According to RPBE on rescaled r2SCAN geometries, a free-standing 0.83 nm diameter [100] nanowire of AuAl2 (Fm-3m) (18 atoms per repeat, as Al12Au6, 300 K, current along the wire) (remark: not checked against measurements) has a ballistic conductance at E − EF = -0.2 eV of 3.54 G₀, a ballistic conductance at E − EF = -0.1 eV of 3.80 G₀, a ballistic conductance at E − EF = +0.1 eV of 4.98 G₀ and a ballistic conductance at E − EF = +0.2 eV of 5.60 G₀.
According to r²SCAN, a free-standing 0.78 nm diameter [10-10] nanowire of Ti (P63/mmc) (14 atoms per repeat, 300 K, current along the wire) (remark: not checked against measurements; partly reconstructed from the ideal cut; a lower magnetic state may have been missed; magnetic here, unlike the bulk, perhaps spuriously; functionals differ widely on its moments) has a conductance in the ballistic limit of 4.04 G₀, a ballistic conductance per unit cross-sectional area of 0.657 ×10¹⁵ S/m², a bulk-normalized ballistic conductance per area of 1.11, a ratio of electrical conductivity to that of the bulk for a common constant relaxation time of 0.960 and a G↑/(G↑ + G↓) in the ballistic limit (↑ = majority spin) of 38 %.
According to r2SCAN on rescaled PBEsol geometries, a free-standing 0.73 nm diameter [100] nanowire of nickel (Ni) (Fm-3m) (periodic cell of 14 atoms, current parallel to the wire, at 300 K) (remark: not checked against measurements; a lower magnetic state may have been missed) has a ballistic conductance at E − EF = -0.2 eV of 5.81 G₀, a ballistic conductance at E − EF = -0.1 eV of 6.56 G₀, a ballistic conductance at E − EF = +0.1 eV of 5.13 G₀ and a ballistic conductance at E − EF = +0.2 eV of 5.26 G₀.
At the PBEsol on rescaled r2SCAN geometries level, a free-standing 0.42 nm diameter [111] nanowire of Mo3Al (Pm-3n) (8 atoms per repeat, as Al2Mo6, 300 K, current along the wire) (remark: not checked against measurements; partly reconstructed from the ideal cut; very sensitive to the Fermi level) shows a conductance in the ballistic limit of 0.452 G₀, a ballistic conductance per unit cross-sectional area of 0.251 ×10¹⁵ S/m², a bulk-normalized ballistic conductance per area of 0.505, a ratio of electrical conductivity to that of the bulk for a common constant relaxation time of 0.156 and a G↑/(G↑ + G↓) in the ballistic limit (↑ = majority spin) of 34 %.